Ni3Pd3Pt [R-3] by DFT (r2SCAN) → Ni atomic magnetic moment μ(Ni) 1.03 μB, Pd atomic magnetic moment μ(Pd) 0.27 μB, Pt atomic magnetic moment μ(Pt) 0.37 μB
EuThF6 [Cmme, No. 67] by DFT (r2SCAN) → principal EFG component V_zz at the Eu site 6.87 ×10²¹ V/m², asymmetry parameter of the electric field gradient at Eu 0.46, unsigned quadrupole coupling constant (QCC) of Eu 150 MHz, highest-frequency Eu NQR line 43.3 MHz, principal EFG component V_zz at the Th site 17.7 ×10²¹ V/m², asymmetry parameter of the electric field gradient at Th 0.37